| crystal | symmetry | method | energy of formation [eV/atom] |
|---|---|---|---|
| Bi1 La2 O12 V3 | P-1 | DFT-r2SCAN | -2.88 |